DFT results

* O-terminated diamond(111)–Hf4CuSi4 interface: DFT-r2SCAN interface energy -5.59 J/m²
* Si(110)–Mo2N interface: DFT-r2SCAN interface energy 1.35 J/m²
* La on CdTe(001): DFT-r2SCAN interface energy -2.86 J/m²
* AlGaAs2(001)–YIn interface: DFT-r2SCAN interface energy -0.79 J/m²